Computed values

MACE-MPA-0 (machine-learned potential) run on calcium digermanide (#139) finished: compression modulus = 53 GPa
PBE+D3(BJ) run on NaAgSe (#129) finished: ΔHf = -0.6 eV per atom
DFT-PBEsol run on PbGe (#216), cell parameters taken from SnGe finished: mean NN distance = 2.645 angstrom, mean distance d_avg of the 4 nearest atoms from the Pb site = 2.645 angstrom
DFT-PBEsol run on HfPtSi2 (#31) finished: mean density of states in a window of roughly ±0.2 eV centred on EF = 0.290 states/eV per atom